{"compound": "Hf2TiNi2", "space_group": "Immm", "system": "(001) surface, 8.4 Å film", "method": "PET-OMat-S (machine-learned potential)", "surface energy [J/m2]": 1.64}
{"compound": "intermetallic Pt₅Ag₆(001) surface", "space_group": "C2/m", "system": "slab thickness = 13.3 Å", "method": "PET-OMAD-S (machine-learned potential)", "surface energy [J/m2]": 1.38}
{"compound": "Sr₂Cu₃O₅ (strontium copper oxide)", "space_group": "Cmmm", "system": "(100) face, slab thickness = 5.8 Å", "method": "PBEsol", "surface energy [J/m2]": 0.97}
{"compound": "intermetallic Nb₆Cu₇(101̄1) surface", "space_group": "R3̄m", "system": "slab thickness = 4.2 Å", "method": "PET-MAD-S 1.6 (machine-learned potential)", "surface energy [J/m2]": 2.29}
{"compound": "intermetallic Zr₃Sn(001) surface", "space_group": "Cmcm", "system": "slab thickness = 5.1 Å", "method": "PET-OMat-S (machine-learned potential)", "surface energy [J/m2]": 1.27}
{"compound": "intermetallic HfCu₂Al(101̄0) surface", "space_group": "P6₃/mmc", "system": "slab thickness = 3.6 Å", "method": "BEEF-vdW", "remark": "doubtful: it includes the strain energy of another functional's geometry", "surface energy [J/m2]": 2.06}
{"compound": "Ta₂WO₆ (tantalum tungsten oxide)", "space_group": "P4₂/mnm", "system": "(001) face, slab thickness = 4.2 Å", "method": "PET-OMat-S (machine-learned potential)", "surface energy [J/m2]": 1.82}
{"compound": "intermetallic Pd₂Bi(101̄0) surface", "space_group": "P6̄2m", "system": "slab thickness = 13.3 Å", "method": "r2SCAN", "surface energy [J/m2]": 0.86}